{"formula": "Ag₂Co₂MnMg", "sg": "P2₁/m, No. 11", "case": "-0.75% strain applied along the [001] axis", "xc": "DFT (PBEsol)", "DOS within ~0.4 eV of EF [states/eV per atom]": 0.955, "spin polarization near the Fermi level [%]": -16.78, "largest atomic spin magnetic moment [μB]": 2.696, "strain energy [meV/atom]": 0.155, "uniaxial stress (tension positive) [GPa]": -0.450}